Calculated properties

transition-state theory on r²SCAN+rVV10 run on hydrogenated amorphous silicon carbonitride (SiCN:H) with 39% H (modelled as Si36N22C28H54), reaction Si-H + CH3OH → Si-OCH3 + H2 of one molecule with one Si-H bond, at one 1.49 Å bond picked for a low product, with the attacked Si bonded to 1 H, 1 N and 2 C, and the leaving H to 1 Si (remark: not checked against measurements; the glass is a bond-switching model; may be several orders of magnitude too high; no tunnelling or back reaction) finished: log₁₀ k (k in s⁻¹, from the reactant complex, 25 °C) = -15.6, reaction rate per bond at 25 °C in equilibrium with a gas reservoir at 1 bar (log10 of the value in s⁻¹) = -15.6
optB88-vdW//rev-vdW-DF2 run on reaction HI* + O* → OH* + I* on Si-terminated MnP-type RhSi(011) (axes b < a < c) (remark: the same calculation in rev-vdW-DF2 missed its lab check; probably too high; no saddle, as the path falls straight to the products; the top lies below the separated reactants or products) finished: top of the proposed energy profile, referenced to the individually adsorbed reactants = -0.06 eV
r²SCAN+rVV10 run on clean (11-20)-oriented GaN surface, reaction Zn (adatom) + Ga (top layer) → Zn (top layer) + Ga (adatom) (incorporation of an adatom), 1.14 nm² cell finished: mean length of the bonds between the zinc adatom and neighbouring substrate atoms = 2.47 Å, mean zinc–host bond length with zinc in the outermost layer = 1.95 Å
r²SCAN-D4//ωB97X-D3(BJ) run on exchange reaction CrO2Cl2(g) + AlH3(g) → CrH(O)2Cl(g) + AlH2Cl(g) (remark: not checked against measurements) finished: 298 K activation enthalpy for the singlet channel measured from the separated-reactant asymptote = -23.2 kJ mol⁻¹
r²SCAN ΔSCF on r²SCAN+rVV10 geometries run on clean CoSi2(111) surface with Si–Co–Si trilayer termination, Ti atom (bonded to 4 N, and to Co of the surface) of intact adsorbed Ti(NMe2)4, coverage 0.91 per nm² (remark: its lab check passed, but had no case like this; its calibration, in a metal, may not carry over; less sure for a transition metal in a compound) finished: Ti 2p3/2 core-electron binding energy (CEBE) from EF on a scale anchored to one measured line = 455.31 eV
r²SCAN+rVV10 + harmonic transition-state theory on rescaled rev-vdW-DF2 geometries and vibrations run on inward diffusion of H at the Ni/Si-terminated NiSi(111) surface, axes b < a < c, 1.3 H atoms/nm², from its most stable site on the surface to that up to 2.15 Å deep, no tunneling (remark: not checked against measurements; a lower route may have been missed) finished: decimal logarithm of the rate constant k in reciprocal seconds at 200 °C = -2.2, decimal logarithm of the rate constant k in reciprocal seconds at 300 °C = 0.5, decimal logarithm of the rate constant k in reciprocal seconds at 400 °C = 2.4
r²SCAN run on N at the coincidence interface of Mo(110) with N-terminated WC-type TaN(0001), one solute atom per 1.05 nm², matched at 15:14 surface cells, rotated by 0.4°, TaN strained by 1.4% and -0.7% (remark: not checked against measurements; an idealized interface, with no sites tried inside the TaN) finished: lowest segregation energy, referenced to an interstitial site in bulk Mo (negative values favour segregation) = -2.15 eV
transition-state theory on r²SCAN+rVV10 run on bare W(110), reaction WOCl4 → WOCl3* + Cl* at a full inhibitor layer of butanethiol (bound by BuSH → C4H9* + S* + ½ H2; 2.7 per nm²), 1.48 nm² cell, gas at 10 Pa (remark: not checked against measurements; an unconfirmed saddle; each molecule is taken to wait as the bound ion; the adsorbed precursor is ionized, so this holds only at about one per cell; the inhibitors move aside, over an unknown barrier; the top may be a constrained point on the way into the layer; with estimated vibrations) finished: activation energy for reaction out of the adsorbed state from the Arrhenius equation at 400 °C = 0.80 eV, log10 of the prefactor of the reaction from the adsorbed state in s⁻¹ at 400 °C = 12.2, log10 k_fwd (k_fwd in s⁻¹, adsorbed reactant) at 400 °C = 6.2, log10 of the forward turnover frequency in s⁻¹ at 400 °C, neglecting the reverse reaction = 3.9
r²SCAN ΔSCF on r²SCAN+rVV10 geometries run on hydroxylated α-Al2O3(0001) termination with 15.3 μ-OH/nm², N atom (in C6H18N3Zr; bonded to 2 C and Zr; one of 3 alike) of the adsorbed product of the step O-H* + Zr(NMe2)4 → O-Zr(NMe2)3* + HNMe2, coverage 0.73 per nm² (remark: its lab check passed, but had no case like this; the product may have lower forms) finished: N 1s XPS peak position on a binding-energy scale zeroed at the adsorbate-free surface's vacuum level and calibrated with one measured line = 401.38 eV
ωB97M-V/SMD//B3LYP-D4 run on acidic hydrolysis of the SiC or SiCO cluster model Si(OH)3-CH2SiH3 at its Si–C bond by H3O⁺ in the aqueous phase, 4 further explicit waters, etchant at 1 mol/L, direct path with no adduct (remark: this method missed its lab check; probably too high, as the hydronium must stay beside the bond) finished: electronic energy of the reactant complex relative to the isolated reactants = -42.9 kJ mol⁻¹, electronic energy of the first transition state relative to the separated reactants (H transfer) = 99.9 kJ/mol, electronic energy of the intermediate relative to the separated reactants (with the bond whole) = 79.9 kJ/mol, electronic energy of the second transition state relative to the separated reactants (Si-O forms, Si-C breaks and H transfer) = 96.3 kJ/mol, E_elec(PC) rel. to isolated reactants = -110.2 kJ mol⁻¹
scalar-relativistic MP2 run on an isolated pair of neutral Ne and Sc atoms, lowest electronic state found, head-on collision, by centre-of-mass energy (remark: not checked against measurements) finished: minimum internuclear distance at a collision energy of 1000 eV = 0.3944 Å, minimum internuclear distance at a collision energy of 3000 eV = 0.2409 Å
HSE06 on r²SCAN geometries run on amorphous InGaZnO4, O atom (bonded to 3 In and 1 Zn; 3.68 Å from the defect) at interstitial H (charge -1; as H on metal; nearest metals In at 1.9 Å, In at 2.2 Å, Ga at 2.6 Å, Ga at 2.6 Å and Zn at 2.8 Å) (remark: such values missed their lab check; a learned potential made the glass; usually not the lowest form at this charge) finished: nuclear quadrupole coupling constant C_Q of ¹⁷O = 3.21 MHz